DFT results

| Formula | Space group | Theory | Remark | ω_max(Γ) [cm-1] |
|---|---|---|---|---|
| FeB2O4 | I-4 | r2SCAN+U | without LO-TO splitting | 985 |